Simulation summary

crystal	space group	system	theory	surface energy [J/m2]
ilmenite-type TiMgO3 (10-17) surface	-	-	r2SCAN+rVV10	1.4
Al6TaTi (001) surface	P4/mmm, #123	-	DFT (r2SCAN)	2.1
Y3Cu2Al7	R-3m	(01-12) surface	DFT (r2SCAN)	1.4
GaIn3Sb4 (102) surface	I-42m, #121	-	r2SCAN+rVV10	0.6
InMg2CuSe4 (010) surface	Cm, #8	-	r2SCAN+rVV10	0.6
AlICl2 (010) surface	C2/m, #12	-	r2SCAN+rVV10	0.1
Sc2InS4	Fd-3m	(310) surface	DFT (r2SCAN)	0.5
fluorite-type PtSn2	Fm-3m	(110) surface	DFT (r2SCAN)	0.7